## Ba₂Sr₂Cu [P4/mmm, No. 123]
DFT-HSE06 results
N(E) within ~0.4 eV of E_F: 0.902 states/eV per atom

## MgTi₂Rh₃ [P4/mmm, No. 123], neutral V_Rh (next to 4 Mg, 6 Rh and 4 Ti), supercell of 24 atoms
DFT-PBEsol results
N(E) within ~0.4 eV of E_F: 0.794 states/eV per atom

## TaIr₂Cu [I4/mmm, No. 139], Pd_Ir, 1/16 substitution
MGGAC results
N(E) within ~0.4 eV of E_F: 0.455 states/eV per atom

## Ti₂V₂Cu [Fmmm, No. 69]
DFT-HSE06 results
N(E) within ~0.4 eV of E_F: 0.796 states/eV per atom

## Nb₂WSi₃C₆ [P3m1, No. 156], neutral V_C (site 5 of 6), supercell of 48 atoms
DFT-PBEsol results
N(E) within ~0.4 eV of E_F: 0.316 states/eV per atom

## Cr₅B₂P [Fmmm, No. 69], Mo_Cr (9-fold site), 1/20 substitution
DFT (LDA) results
N(E) within ~0.4 eV of E_F: 1.006 states/eV per atom

## Mg₆CoSn₂ [P6̄2m, No. 189], neutral Sn_Mg (8-fold site), supercell of 27 atoms
DFT-HSE06 results
N(E) within ~0.4 eV of E_F: 0.299 states/eV per atom
spin polarisation of the electronic states near the Fermi level: -0.19 %
total spin moment per cell: 2.62 Bohr magnetons
largest local magnetic moment (spin contribution): 1.441 Bohr magnetons

## Zr₃Ti₃Sn₂Si [P6̄2m, No. 189], Sb_Sn, 16.7% Sb substitution
DFT (LDA) results
N(E) within ~0.4 eV of E_F: 0.641 states/eV per atom

## Hf₄GeC₂Bi [P6̄m2, No. 187], Sb_Ge, 1/4 substitution
r²SCAN+D3(BJ)-ATM+SOC results
N(E) within ~0.4 eV of E_F: 0.415 states/eV per atom

## SrRhZnIn [R3m, No. 160]
DFT-PBEsol results
N(E) within ~0.4 eV of E_F: 0.555 states/eV per atom

## ordered Zr₀.₇₅Ti₀.₂₅N [P1̄, No. 2], neutral V_Zr (site 2 of 2), supercell of 32 atoms
r²SCAN+D3(BJ)-ATM results
N(E) within ~0.4 eV of E_F: 0.300 states/eV per atom

## BaYIn₂ [P4/mmm, No. 123], neutral Y_In, supercell of 32 atoms
DFT-r2SCAN results
N(E) within ~0.4 eV of E_F: 0.717 states/eV per atom

## Hf3Ta2S2Se8 [Cm], neutral Ta vacancy (next to 1 S and 5 Se), 30-atom cell
r²SCAN+D3(BJ) results
N(E) within ~0.4 eV of E_F: 0.244 states/eV per atom

## Ti3TaC [C2/m], neutral Ti vacancy (13-fold site), 30-atom cell
DFT-PBEsol results
N(E) within ~0.4 eV of E_F: 0.965 states/eV per atom

## PtNi₂CuAl₄ [Pmmm, No. 47], Mn_Ni (site 2 of 2), 1/8 substitution
DFT-r2SCAN results
N(E) within ~0.4 eV of E_F: 0.326 states/eV per atom

## Nb₃Ru₇Ir₂ [P4̄m2, No. 115], neutral V_Ru (site 1 of 4), supercell of 48 atoms
HSE12s results
N(E) within ~0.4 eV of E_F: 0.800 states/eV per atom